Computed values

- CaLaIrCu [P3m1]: PET-OMat-S (machine-learned potential) (remark: without LO-TO splitting) highest zone-center phonon frequency 196 cm-1
- magnesium zirconium oxide Mg₂ZrO₄ [C2/m]: PET-OMAD-S (machine-learned potential) (remark: without LO-TO splitting) highest zone-center phonon frequency 698 cm-1
- tungsten aluminum oxide WAlO₄ [C2/m], +1.5% shear strain between [100] and [010]: PET-MAD-S 1.6+D3(BJ) (machine-learned potential) (remark: without LO-TO splitting) highest zone-center phonon frequency 898 cm-1
- ordered SrMg₀.₅Zn₀.₅ [P4/mmm], +2.25% shear strain between [100] and [001]: HISS (remark: without LO-TO splitting) highest zone-center phonon frequency 165 cm-1
- silver arsenide Ag₃As₁₁ [Cm], -2% biaxial strain in the (001) plane: DFT-PBEsol (remark: without LO-TO splitting) highest zone-center phonon frequency 273 cm-1
- Si₂CGe [Fmm2], -1.6% uniaxial strain along [001]: GFN1-xTB (tight binding) (remark: without LO-TO splitting) highest zone-center phonon frequency 608 cm-1
- Cs₂Sb₂STe₃ [P1]: DFT-r2SCAN (remark: without LO-TO splitting) highest zone-center phonon frequency 346 cm-1
- calcium indium selenide CaIn₂Se₄ [I422]: DFT-PBEsol (remark: without LO-TO splitting) highest zone-center phonon frequency 243 cm-1
- molybdenum palladium nickel germanide MoPdNi₂Ge₂ [P4mm], -0.5% uniaxial strain along [001]: DFT-r2SCAN (remark: without LO-TO splitting) highest zone-center phonon frequency 284 cm-1
- Cd₃Se₂Te [P3m1], +3% biaxial strain in the (0001) plane, other dimensions held: DFT-HSE06 (remark: without LO-TO splitting) highest zone-center phonon frequency 184 cm-1
- manganese arsenide Mn₂As [P4/nmm]: DFT-r2SCAN (remark: without LO-TO splitting) highest zone-center phonon frequency 267 cm-1
- intermetallic TiW₃ [Immm], on the lattice of TiCr3: DFT-HSE06 (remark: without LO-TO splitting) highest zone-center phonon frequency 448 cm-1